Computed values

* Ba2AuIn in P4/mmm: DFT (r2SCAN) closest Ba–Au contact distance 3.58 angstrom, closest Ba–In contact distance 3.58 angstrom
* silver copper fluoride (Ag4CuF7) in P-1: r2SCAN+U closest Cu–F contact distance 1.87 angstrom, closest Ag–F contact distance 2.12 angstrom
* holmium cobalt boride (Ho3Co11B4) in P6/mmm: DFT (r2SCAN) closest Co–B contact distance 2.03 angstrom, Co–Co nearest-neighbor distance 2.41 angstrom, closest Ho–Co contact distance 2.87 angstrom
* barium indium germanide (Ba2In3Ge2) in C2/m: DFT (r2SCAN) Ge–Ge nearest-neighbor distance 2.51 angstrom, closest In–Ge contact distance 3.00 angstrom, closest Ba–Ge contact distance 3.42 angstrom
* CaPt4Ga6 intermetallic in P-6m2: DFT (r2SCAN) closest Pt–Ga contact distance 2.54 angstrom, closest Ca–Ga contact distance 3.17 angstrom
* Cu13CrSi3S16 in P-43n: DFT (r2SCAN) closest Si–S contact distance 2.15 angstrom, closest Cr–S contact distance 2.18 angstrom, closest Cu–S contact distance 2.27 angstrom
* magnesium plutonium zirconium nitride (Mg3PuZr2N6) in C2/m: DFT (r2SCAN) closest Mg–N contact distance 2.22 angstrom, closest Zr–N contact distance 2.22 angstrom, closest Pu–N contact distance 2.30 angstrom
* sodium thallium indium chloride (NaTlInCl6) in P-31c: r2SCAN+rVV10 closest In–Cl contact distance 2.53 angstrom, closest Na–Cl contact distance 2.81 angstrom, closest Tl–Cl contact distance 2.82 angstrom
* Li5NiSi2O8 in C2: r2SCAN+U closest Si–O contact distance 1.60 angstrom, closest Ni–O contact distance 1.83 angstrom, closest Li–O contact distance 1.86 angstrom
* KBiIF3 in C2/m: DFT (r2SCAN) closest Bi–F contact distance 2.09 angstrom, closest K–F contact distance 2.65 angstrom, closest I–F contact distance 3.50 angstrom
* C8H8Br2 in P2_1/c: r2SCAN+rVV10 closest C–H contact distance 1.08 angstrom, C–C nearest-neighbor distance 1.39 angstrom, closest C–Br contact distance 2.00 angstrom
* Sr2P7Cl in C2/c: r2SCAN+rVV10 P–P nearest-neighbor distance 2.14 angstrom, closest Sr–Cl contact distance 2.92 angstrom, closest Sr–P contact distance 3.07 angstrom
* potassium lanthanum uranium sulfide (K2LaUS4) in P2/m: r2SCAN+rVV10 closest U–S contact distance 2.84 angstrom, closest La–S contact distance 2.90 angstrom, closest K–S contact distance 3.19 angstrom
* (HCl)2(Br2) in P-1: r2SCAN+rVV10 closest H–Cl contact distance 1.30 angstrom, Br–Br nearest-neighbor distance 2.34 angstrom
* nickel fluoride (NiF2) in Pbcn: r2SCAN+U closest Ni–F contact distance 2.00 angstrom
* Pd2SbTe in P-6m2: DFT (r2SCAN) closest Pd–Sb contact distance 2.77 angstrom, closest Pd–Te contact distance 2.81 angstrom
* In2CrVO6 in R3: r2SCAN+U closest Cr–O contact distance 1.99 angstrom, closest V–O contact distance 2.00 angstrom, closest In–O contact distance 2.11 angstrom
* Cs6Br2Cl3F in C2/m: r2SCAN+rVV10 closest Cs–F contact distance 3.12 angstrom, closest Cs–Cl contact distance 3.38 angstrom, closest Cs–Br contact distance 3.48 angstrom
* Ba3CaAg2 intermetallic in C2/m: DFT (r2SCAN) Ag–Ag nearest-neighbor distance 2.91 angstrom, closest Ca–Ag contact distance 3.21 angstrom, closest Ba–Ag contact distance 3.36 angstrom
* V2W2Mo5 intermetallic in P-1: DFT (r2SCAN) closest V–Mo contact distance 2.64 angstrom, closest W–Mo contact distance 2.69 angstrom
* MgAg6In intermetallic in Amm2: DFT (r2SCAN) Ag–Ag nearest-neighbor distance 2.87 angstrom, closest Ag–In contact distance 2.90 angstrom, closest Mg–Ag contact distance 2.90 angstrom
* dysprosium gold silicide (DyAu2Si2) in I4/mmm: DFT (r2SCAN) Si–Si nearest-neighbor distance 2.29 angstrom, closest Au–Si contact distance 2.54 angstrom, closest Dy–Si contact distance 3.21 angstrom
* Sc6PtCu2 in Immm: DFT (r2SCAN) Cu–Cu nearest-neighbor distance 2.30 angstrom, closest Sc–Cu contact distance 2.64 angstrom, closest Sc–Pt contact distance 2.80 angstrom
* Ni3PtTe8 in C2/m: r2SCAN+rVV10 closest Ni–Te contact distance 2.57 angstrom, closest Pt–Te contact distance 2.67 angstrom